Simulation summary

r²SCAN predicts that an In atom (bonded to 5 O at 2.06 to 2.29 Å) in amorphous InGaZnO4 (cooled at 270 K/ps) (defect-free, quenched sample 8) (remark: such values missed their lab check, which had only other elements; a learned potential made the glass) has a nuclear quadrupole interaction constant C_Q(¹¹⁵In) of 194 MHz and an asymmetry η$_Q$ of the quadrupole coupling tensor of 0.68. ωB97M-V/SMD//B3LYP-D4 predicts that the second transition state in the aqueous cleavage of the Si-Si bond of Si(SiH3)(PH2)(OH)-SiH3 (a cluster model of silicon with phosphorus) by HF (3 further explicit waters, etchant at 1 mol/L, associative path; at this point: Si-Si breaks and 2 H transfers) has a Wiberg bond order between the central Si and the leaving Si of 0.13, a central Si atomic charge (IAO) of 1.20 e and an IAO atomic charge on the departing Si atom of -0.25 e.